formula & space group & case & method & result & observed \\
\hline
CuZr & P4/nmm, tetragonal & - & DFT (PBEsol) & crystallographic density D$_{x}$ 7.616 g/cm³; mean nearest-neighbour distance 2.683 Å; lattice parameter along the a axis 3.259 Å; lattice constant c 6.356 Å; ⟨d$_{NN}$⟩ (Cu site, 14-fold coordination) 2.923 Å & CuZr (amorphous): density = 7.3 g/cm³ (metallic glass) \\
BaBi2Pb & P4/mmm & - & WC & density of states within about 0.2 eV of the Fermi energy 0.668 states/eV per atom & - \\
GaAuS$_{2}$ & P-3m1, trigonal & - & PET-OMat-S (machine-learned potential) & second-order elastic constant C$_{11}$ 72.38 GPa; second-order elastic constant C$_{12}$ 98.94 GPa; second-order elastic constant C$_{13}$ 62.57 GPa; second-order elastic constant C$_{33}$ 125.0 GPa; second-order elastic constant C$_{44}$ -90.83 GPa & - \\
AlIn$_{4}$P$_{5}$ & Imm2, orthorhombic & -2.4% biaxial strain in the (100) plane & DFT (PBE) & longest In bond length in the first coordination shell 2.556 Å; ε$_{⊥}$ (normal to the (100) plane) 1.708 % & - \\
NbTaAl6 & C2/m & - & PET-OMAD-S (machine-learned potential) & shear modulus (VRH average) 85.73 GPa; Hill Young's modulus E$_{H}$ 207.5 GPa & - \\
wurtzite MgO & P63mc & +2% biaxial strain in the (10-10) plane, other dimensions held & rigid-ion Morse (force field) & lowest Γ-point phonon frequency excluding acoustic modes (imaginary reported as negative) 156.4 cm-1 & - \\
PdCoGe & P4/nmm, tetragonal & - & AM05 & net magnetization 0.14 μ_B/atom & - \\
InSc$_{2}$N$_{3}$ & P-3m1, trigonal & +2% biaxial strain in the (10-10) plane, other dimensions held & r2SCAN meta-GGA & calculated smallest valence-to-conduction band gap at the same k-point 1.817 eV & - \\